Calculated properties

Formula; System; Functional; Remark; Result
amorphous InGaZnO_x (In/Ga/Zn molar ratio 2/2/1); "O atom (bonded to 2 In and 1 Ga; 3.17 Å from the defect) at interstitial H (charge +1; as a hydroxyl; nearest metals Zn at 2.4 Å, Zn at 2.6 Å, In at 2.7 Å, In at 2.7 Å and In at 2.8 Å)"; DFT (r2SCAN); "such values missed their lab check; a learned potential made the glass"; "¹⁷O quadrupole coupling C_Q (eQV_zz/h) 4.45 MHz; η_Q 0.81"
oxygen atom transfer from the adsorbed CH(O)CHCHCHCH ring to the Co(0001) surface to leave adsorbed Cp; -; rev-vdW-DF2; not checked against measurements; Δ_rE for separately adsorbed species -1.14 eV
amorphous InGaZnO_x (In/Ga/Zn molar ratio 4/1/1); "O atom (neighbours In at 2.10 Å (which has 5 O), In at 2.20 Å (6 O), In at 2.24 Å (6 O), In at 2.25 Å (6 O); 2.66 Å from the defect) at interstitial H (charge -1; as H on metal; nearest metals Zn at 1.7 Å, In at 2.3 Å, In at 2.4 Å, In at 2.5 Å and In at 3.0 Å)"; DFT (r2SCAN); "not checked against measurements; a learned potential made the glass; usually not the lowest form at this charge; includes a lasting rearrangement of the glass; without the cell's charged background, about 0.2 eV higher per unit of positive charge; with the core hole its sign may differ"; "ΔE_B(O 1s, initial state) with respect to the pristine-film O average 0.29 eV; initial-state O 1s core-level binding energy shift relative to the same atom in the defect-free structure 0.88 eV"
amorphous InGaZnO_x (In/Ga/Zn molar ratio 1/1/4); "O atom (bonded to 1 Ga and 3 Zn; to 1 Ga and 2 Zn without the defect; 3.45 Å from the defect) at interstitial H (charge -1; as a hydroxyl; nearest metals In at 2.4 Å, Zn at 2.5 Å, In at 2.6 Å, Zn at 2.6 Å and Ga at 3.5 Å)"; DFT (r2SCAN); "not checked against measurements; a learned potential made the glass; it may ionize in a larger cell; metals trap two of the electrons, and in HSE06 such forms are almost never as stable as charge +1; without the cell's charged background, about 0.2 eV higher per unit of positive charge; with the core hole its sign may differ"; "ΔE_B(O 1s, initial state) with respect to the pristine-film O average -0.11 eV; initial-state O 1s core-level binding energy shift relative to the same atom in the defect-free structure 0.00 eV"